First-principles data

PuBi in Fm-3m, (110) surface, 11.1 Å film
functional: PBEsol
remark: not the ground state
surface energy γ: 1.0 J/m²

Pd6NiAl2(001) surface in #69, 12.0 Å film
functional: SOGGA
remark: doubtful: it includes the strain energy of another functional's geometry
surface energy γ: 1.9 J/m²

Rb2CuCl2Br2(100) surface in #64, 8.1 Å film
functional: PET-OMat-S (machine-learned potential)
surface energy γ: 0.1 J/m²

Mo2Co3Si4(010) surface in #44, 11.6 Å film
functional: optPBE-vdW
remark: doubtful: it includes the strain energy of another functional's geometry
surface energy γ: 2.3 J/m²

InSnBi(100) surface in #107, 7.2 Å film
functional: HSE06
remark: doubtful: it includes the strain energy of another functional's geometry
surface energy γ: 0.2 J/m²

CaMgLaAg(110) surface in #99, 10.6 Å film
functional: HSE06
remark: doubtful: it includes the strain energy of another functional's geometry
surface energy γ: 0.7 J/m²